Calculated properties

triclinic AuHf7O16 (P1, No. 1)
functional: DFT (r2SCAN)
density: 10.45 g/cm³
cohesive energy: 7.09 eV/atom

tetragonal Sc2RuIn (P4/mmm, No. 123)
functional: DFT-PBEsol
surface energy of the lowest termination of the easiest face: 1.16 J/m²
work function of the lowest termination of the easiest face: 3.07 eV

orthorhombic Sc2WRu3 (Cmmm, No. 65), (131) face
functional: DFT (r2SCAN)
surface energy: 2.35 J/m2

hexagonal CaAg2Al3 (P6/mmm, No. 191)
functional: DFT (r2SCAN)
shear modulus: 54 GPa
Young's modulus: 133 GPa